Relaxed structures from a DFT study of interstitial Mn in InAlP2 (P-4m2)

They can include metastable forms and reference structures, such as a clean host or a free molecule. Learned potentials proposed many of the starting structures, and made any amorphous part.

A periodic cell (Al12In12MnP24, charge -1, net moment 4 μB), relaxed in DD-RSH-CAM with forces of up to 0.14 eV/Å left:
49
Lattice="-4.0164 -8.0328 -5.6938 4.0164 -8.0328 5.6938 -8.0328 4.0164 5.6938" pbc="T T T"
Al -6.133 -6.055 -2.916
Al -1.997 -10.015 -2.798
P -1.749 -4.001 -1.657
P -2.033 -12.035 -1.544
P -6.041 -7.969 -1.533
P -1.994 -8.004 -1.535
In -4.03 -12.026 0.015
In -8.032 -8.005 0.033
In -4.027 -7.926 -0.022
In -8.07 -4.026 0.08
In 0.048 -3.971 0.146
In -4.016 -3.932 0.182
P -4.091 -9.966 1.48
P -7.948 -1.996 1.547
P 0.018 -14.047 1.591
P -0.016 -10.013 1.591
P -8.022 -6.022 1.617
P -4.015 -6.012 1.623
P -0.012 -6.02 1.619
P 0.01 -1.932 1.626
P -4.007 -1.903 1.676
Al -2.147 -9.983 2.787
Al -9.907 -2.03 2.835
Al -6.034 -10.008 2.856
Al -6.015 -6.006 2.901
Al -2.015 -6.012 2.903
Al 2.004 -6.013 2.878
Al -6.018 -1.962 2.932
Al -1.988 -1.946 2.91
Mn 0.009 -12.004 3.194
P -2.254 -12.047 3.991
P -6.006 -12.016 4.147
P -2.03 -8.042 4.138
P -1.993 -3.978 4.135
P -6.014 -8.017 4.169
P 2.008 -8.021 4.151
P -6.009 -3.993 4.172
P -6.044 0.047 4.203
In -0.022 -8.065 5.671
In -8.044 -8.017 5.665
In -4.007 -8.01 5.715
In -3.982 -3.96 5.695
In -8.02 -3.938 5.699
P -3.961 -5.97 7.213
P -0.062 -6.042 7.186
P -4.031 -1.982 7.277
Al -5.91 -5.963 8.516
Al -2.008 -6.003 8.567
In -4.007 -4.031 11.371

A periodic cell (Al12In12MnP24, charge -1, atomic moments summing to 2.6 μB), relaxed in r2SCAN:
49
Lattice="-4.0164 -8.0328 -5.6938 4.0164 -8.0328 5.6938 -8.0328 4.0164 5.6938" pbc="T T T"
Al -6.101 -6.054 -2.86
Al -2.017 -10.016 -2.79
P -6.241 -4.074 -1.649
P -1.879 -3.971 -1.649
P -2.031 -12.042 -1.547
P -6.045 -8.01 -1.521
P -2.025 -7.991 -1.53
In -0.004 -16 0.013
In -4.011 -12.029 0.037
In -8.051 -8.013 0.037
In -4.031 -7.984 0.023
In -0.014 -7.997 0.028
In -8.039 -4.019 0.088
In -0.03 -3.958 0.097
In -4.095 -3.924 0.06
P 0.075 -10.055 1.534
P -3.965 -10.008 1.55
P -0.003 -13.96 1.6
P -8.044 -6.03 1.623
P -4.03 -5.973 1.567
P -0.011 -6.003 1.596
P -8.002 -1.985 1.574
P -4.026 -1.944 1.642
P -0.001 -1.928 1.608
Al -5.965 -10.045 2.848
Al -1.988 -10.048 2.911
Al -6.015 -6.004 2.88
Al -2.028 -5.995 2.871
Al 2.012 -6.01 2.86
Al -10 -1.984 2.857
Al -6.03 -1.967 2.916
Al -2.004 -1.977 2.899
Mn -0.048 -11.817 3.19
P -5.964 -8.035 4.126
P -2.008 -8.016 4.128
P 2.01 -8.014 4.14
P -6.003 -12.035 4.175
P -6.024 -3.997 4.177
P -1.993 -3.993 4.156
P -6.063 0.042 4.199
In -8 -7.994 5.616
In -0.013 -8.065 5.669
In -3.984 -8.021 5.707
In -3.995 -3.973 5.701
P -0.034 -6.053 7.204
P -3.954 -5.99 7.218
P -3.996 -1.989 7.282
Al -5.93 -5.966 8.505
Al -1.994 -6.009 8.561
